Computed values

With r²SCAN, we obtain for HfCo2Si2 in I4/mmm (biaxially strained by +0.75% in the (100) plane) a lattice constant c of 9.626 Å, a calculated density of 8.879 g cm⁻³, an average nearest-neighbour interatomic distance of 2.350 Å, a shortest Co nearest-neighbour distance of 2.220 Å, a maximum distance from Co to its first-shell neighbors of 2.230 Å and an εzz (z normal to the (100) plane) of -0.581 %. Calculations on tetragonal yttrium orthoniobate in I41/a with SevenNet-0 (machine-learned potential) yield an E_form of -3.1 eV per atom. With HSE, we obtain for Lu3As2Bi in P-3m1 a volume per atom of 25 Å3/atom. Calculations on ordered Zr2Al0.5Ga0.5 in I422 with PET-OMAD-S (machine-learned potential) yield a minimum optical phonon frequency ω_min at the Γ point (imaginary modes negative) of 88.26 cm-1.